Calculated properties

DFT-HSE06 run on PbO (lead(II) oxide) in P63mc, 2D slab, 4 layers (remark: doubtful) finished: electron affinity = 2.1 eV